| compound | symmetry | case | method | remark | result |
|---|---|---|---|---|---|
| InCr6P | Pm-3 | - | MS1 | - | average DOS within approximately ±0.2 eV of the Fermi level 0.697 states/eV per atom |
| Cu3Pd2Ni2Co | P4mm | - | PBEsol+SOC | - | average DOS within approximately ±0.2 eV of the Fermi level 0.927 states/eV per atom; maximum spin magnetic moment on a single atom 1.878 Bohr magnetons; maximum absolute local orbital moment 0.114 Bohr magnetons |
| Al4AuNi | P3m1 | on the lattice of NiCuAl4 | LDA | doubtful | average DOS within approximately ±0.2 eV of the Fermi level 0.312 states/eV per atom |
| Al4CuPtBa2 | Amm2 | - | PBEsol | - | average DOS within approximately ±0.2 eV of the Fermi level 0.533 states/eV per atom; arithmetic mean of the Voigt and Reuss shear moduli 30.22 GPa; Young's modulus (Voigt–Reuss–Hill average) 76.52 GPa; Poisson's ratio (Hill) 0.266; polycrystalline longitudinal sound velocity 4.068 km s⁻¹; transverse acoustic velocity vT in polycrystalline form 2.297 km s⁻¹ |
| Ni5GeSi | P4/mmm | +2% biaxial strain in the (110) plane, other dimensions held | r2SCAN | - | average DOS within approximately ±0.2 eV of the Fermi level 0.273 states/eV per atom; E_strain 12.43 meV per atom; average in-plane stress (tensile positive) 8.303 GPa |
| La5As4Sb | I4/mmm | - | LAK | - | average DOS within approximately ±0.2 eV of the Fermi level 0.044 states/eV per atom |
| MoTiZrN3 | I4mm | - | SCAN | - | average DOS within approximately ±0.2 eV of the Fermi level 0.461 states/eV per atom |
| Ba2SnIn | Cm | -1.5% uniaxial strain along [100] | LDA | - | average DOS within approximately ±0.2 eV of the Fermi level 0.715 states/eV per atom; mean carrier speed at the Fermi energy 3.466 10⁵ m/s |
| Rh2LaO6 | P-31m | - | MS0 | - | average DOS within approximately ±0.2 eV of the Fermi level 0.307 states/eV per atom; spin polarization around the Fermi energy -82.24 %; maximum spin magnetic moment on a single atom 0.771 Bohr magnetons |
| Mn2S3 | R-3c | - | vdW-DF-C09 | - | average DOS within approximately ±0.2 eV of the Fermi level 0.571 states/eV per atom; maximum spin magnetic moment on a single atom 2.091 Bohr magnetons |
| Co2S | Cmcm | at 2 GPa | vdW-DF2 | - | average DOS within approximately ±0.2 eV of the Fermi level 1.181 states/eV per atom |
| Ru6Sc2B | Fm-3m | - | WC | - | average DOS within approximately ±0.2 eV of the Fermi level 1.377 states/eV per atom |
| FeMn5 | Cm | +1.6% biaxial strain in the (100) plane, other dimensions held | HSEsol | - | average DOS within approximately ±0.2 eV of the Fermi level 0.835 states/eV per atom |
| Al4NiPt4Ru | Amm2 | - | BEEF-vdW | - | average DOS within approximately ±0.2 eV of the Fermi level 0.511 states/eV per atom; spin polarization around the Fermi energy 2.57 %; maximum spin magnetic moment on a single atom 0.358 Bohr magnetons |
| NbHfC2 | P4/mmm | - | r2SCAN | - | average DOS within approximately ±0.2 eV of the Fermi level 0.281 states/eV per atom; mean carrier speed at the Fermi energy 7.560 10⁵ m/s |
| Fe4SnC2Se | P-6m2 | - | LAK | - | average DOS within approximately ±0.2 eV of the Fermi level 0.616 states/eV per atom; spin polarization around the Fermi energy -25.56 %; maximum spin magnetic moment on a single atom 3.151 Bohr magnetons |